Simulation summary

At the r2SCAN level, Ca6PdIn3 (P21/m, No. 11) shows a mean net atomic charge of Ca from Bader analysis of 1.26 e, a mean net atomic charge of Pd from Bader analysis of -2.23 e and a mean net atomic charge of In from Bader analysis of -1.78 e.

According to r2SCAN, ScNi3Si2 (P6/mmm, No. 191) has a mean net atomic charge of Sc from Bader analysis of 1.66 e, a mean net atomic charge of Ni from Bader analysis of -0.62 e and a mean net atomic charge of Si from Bader analysis of 0.10 e.

At the r2SCAN level, Co5NiIr6 (Immm, No. 71) shows a mean net atomic charge of Co from Bader analysis of 0.49 e, a mean net atomic charge of Ni from Bader analysis of 0.25 e and a mean net atomic charge of Ir from Bader analysis of -0.45 e.

According to r2SCAN, SrGa2TiO6 (C2/c, No. 15) has a mean net atomic charge of Sr from Bader analysis of 1.66 e, a mean net atomic charge of Ga from Bader analysis of 1.98 e, a mean net atomic charge of Ti from Bader analysis of 2.23 e and a mean net atomic charge of O from Bader analysis of -1.31 e.

At the r²SCAN+rVV10 level, Ag3TaBr2Cl6 (C2/m, No. 12) shows a mean net atomic charge of Ag from Bader analysis of 0.58 e, a mean net atomic charge of Ta from Bader analysis of 2.56 e, a mean net atomic charge of Br from Bader analysis of -0.45 e and a mean net atomic charge of Cl from Bader analysis of -0.57 e.

According to r2SCAN, Cs2Pd(N3)4 (P21/c, No. 14) has a mean net atomic charge of Cs from Bader analysis of 0.91 e, a mean net atomic charge of Pd from Bader analysis of 0.79 e and a mean net atomic charge of N from Bader analysis of -0.22 e.

At the r2SCAN level, BiVSe2 (C2, No. 5) shows a mean net atomic charge of Bi from Bader analysis of 0.40 e, a mean net atomic charge of V from Bader analysis of 1.37 e and a mean net atomic charge of Se from Bader analysis of -0.88 e.

According to r²SCAN+rVV10, SrAg2GeSe4 (I222, No. 23) has a mean net atomic charge of Ag from Bader analysis of 0.29 e, a mean net atomic charge of Sr from Bader analysis of 1.56 e, a mean net atomic charge of Ge from Bader analysis of 1.03 e and a mean net atomic charge of Se from Bader analysis of -0.80 e.

At the r2SCAN level, Pd2AgAl3 (P4/mmm) shows a mean net atomic charge of Pd from Bader analysis of -1.92 e, a mean net atomic charge of Ag from Bader analysis of -1.09 e and a mean net atomic charge of Al from Bader analysis of 1.64 e.

According to r2SCAN, Hf4SnGeN2 (P-6m2, No. 187) has a mean net atomic charge of Hf from Bader analysis of 1.56 e, a mean net atomic charge of Sn from Bader analysis of -1.00 e, a mean net atomic charge of Ge from Bader analysis of -1.24 e and a mean net atomic charge of N from Bader analysis of -2.01 e.

At the r²SCAN+rVV10 level, MnGeS3 (P21/c, No. 14) shows a mean net atomic charge of Mn from Bader analysis of 1.24 e, a mean net atomic charge of Ge from Bader analysis of 1.42 e and a mean net atomic charge of S from Bader analysis of -0.89 e.

According to r2SCAN, La2Mg2Sn3 (C2/m, No. 12) has a mean net atomic charge of La from Bader analysis of 1.45 e, a mean net atomic charge of Mg from Bader analysis of 1.45 e and a mean net atomic charge of Sn from Bader analysis of -1.93 e.

According to r²SCAN+rVV10, Y8CAs3Se3 (R-3m, No. 166) has a mean net atomic charge of Y from Bader analysis of 1.67 e, a mean net atomic charge of C from Bader analysis of -2.38 e, a mean net atomic charge of As from Bader analysis of -2.03 e and a mean net atomic charge of Se from Bader analysis of -1.62 e.

At the r2SCAN level, Tl2CrHf2S6 (C2/m) shows a mean net atomic charge of Tl from Bader analysis of 0.66 e, a mean net atomic charge of Cr from Bader analysis of 1.28 e, a mean net atomic charge of Hf from Bader analysis of 2.24 e and a mean net atomic charge of S from Bader analysis of -1.18 e.

At the r2SCAN level, Au7Zn (Fm-3m) shows a mean net atomic charge of Au from Bader analysis of -0.10 e and a mean net atomic charge of Zn from Bader analysis of 0.67 e.

At the r2SCAN level, TaNb2Ru (P4/mmm, No. 123) shows a mean net atomic charge of Ta from Bader analysis of -0.02 e, a mean net atomic charge of Nb from Bader analysis of 0.61 e and a mean net atomic charge of Ru from Bader analysis of -1.20 e.